DFT results

At the PBE+D3 level, the (010) surface of monoclinic MgZnO₂ [Cm] (8.2 Å slab) shows a conduction band minimum below the vacuum level of 3.71 eV. At the GGA-PBE level, a 2D sheet of SnSb₂Te₄ shows a conduction band minimum below the vacuum level of 4.24 eV. At the WC level, the (112̄0) surface of trigonal In₂NP [P3m1] (5.8 Å slab) shows a conduction band minimum below the vacuum level of 4.51 eV. At the GGA-PBEsol level, a (010) film of CdHg2Te3 (about 14 Å thick ({110} on the underlying cubic axes)) shows a conduction band minimum below the vacuum level of 4.43 eV. According to PBE+D3(BJ), the (11-20) surface of Cd2Hg2SeTe3 [R3m] (11.6 Å film) has a conduction band minimum below the vacuum level of 4.31 eV. At the revTPSS level, the (100) surface of CsAuBr3 perovskite [I4/mmm] (7.9 Å film) shows a conduction band minimum below the vacuum level of 4.94 eV. According to HSE, Si substituting for Sb in a sheet of BiSbTe3 (under +0.8% of biaxial strain in its plane, 14.3% Si) has a conduction band minimum below the vacuum level of 4.86 eV. According to GGA-PBEsol, the (11-20) surface of Ga4AlN3P2 [R3m] (5.1 Å film) has a conduction band minimum below the vacuum level of 4.32 eV.